Computed values

crystal  symmetry  system  functional  remark  result
Co2IrPt  R-3m  (11-20) slab, film 5.3 angstroms in thickness  GGA-PBEsol  -  D(E) averaged from about 0.2 eV below to about 0.2 eV above EF 1.502 states/eV per atom; electron spin polarization in an energy window around EF -30.66 %; largest single-site spin moment (m_max) 1.953 μ_B
Ga2LaNi2Sc  P-3m1  (10-10) slab, film 11.0 angstroms in thickness  r2SCAN+rVV10  -  theoretical band gap 0.00 eV
RuPtNi2  I-4m2  (100) surface, 3.6 Å film  HISS  -  net spin moment 1.23 μB/atom
ordered Sn1.5Si2.5Ge3C  P1  aluminum substitutional on tin (Al_Sn) (next to 1 C), 1 in every 6 substituted  AM05  -  theoretical electronic gap between occupied and empty levels 0.000 eV
AlB2  P6/mmm  (11-20) slab, film 7.5 angstroms in thickness  WC  -  theoretical band gap 0.00 eV
In3Se4  C2/m  (110) surface, 3.8 Å film  SCAN+rVV10  doubtful: a missing or small moment may come from starting with too little spin, or none  D(E) averaged from about 0.2 eV below to about 0.2 eV above EF 0.796 states/eV per atom
Ag4Ge2La3Sn2  C2/m  (110) slab, film 12.9 angstroms in thickness  r²SCAN  -  surface energy per unit area 1.06 J/m²
gamma-TeO2  P212121  (100) surface, 4.3 Å film  r²SCAN  -  surface energy per unit area 0.18 J/m²